Computed values

MgSe2Zn [P-4m2], Al replacing Mg, chemically ordered alloy
functional: DD-RSH-CAM
remark: this method missed its lab check
highest stable charge state: 1 e
lowest stable charge state: 0.00 e

WO3 [P21/c], Bi on W's site
functional: HSE06
remark: not checked against measurements
highest stable charge state: 3 e
lowest stable charge state: -3 e